Simulation summary

With r²SCAN+rVV10, we obtain for MoOF4 adsorbed on a full inhibitor layer of aniline (bound by aniline + OH* → C6H6N* + H2O; 4.5 per nm²), less one molecule per cell, on amorphous Al2O3 with 7.2 OH/nm² (surface cell area 1.11 nm²) (remark: not checked against measurements; one patch of a glass that a learned potential made; the adsorbed precursor has a lower state, perhaps behind a barrier; the slab has a lower form) an energy change on adsorption of the intact molecule (negative if bound) of -1.22 eV. With r²SCAN+rVV10, we obtain for (cyclopentadienyl)tris(dimethylamido)hafnium adsorbed on a full inhibitor layer of HCOOH (bound by HCOOH → CHO2* + ½ H2; 7.6 per nm²), less one molecule per cell, on bare Ru(0001) (1.57 nm² cell) (remark: not checked against measurements) an energy change on adsorption of the intact molecule (negative if bound) of -1.09 eV.